Simulation summary

DFT (r2SCAN) gives dissolved Au in ScAl (space group Pm-3m) (rich limits set by the pure elements or spontaneous vacancies, ignoring other compounds) (remark: this method missed its lab check; this route is in doubt) an equilibrium activation energy for diffusion by the Sc vacancy mechanism, relative to its most stable site (Sc-rich limit) of 4.20 eV, an equilibrium activation energy for diffusion by the Al vacancy mechanism, relative to its most stable site (Sc-rich limit) of 3.02 eV, an equilibrium activation energy for diffusion by the Sc vacancy mechanism, relative to its most stable site (Al-rich limit) of 1.38 eV and an equilibrium activation energy for diffusion by the Al vacancy mechanism, relative to its most stable site (Al-rich limit) of 4.14 eV.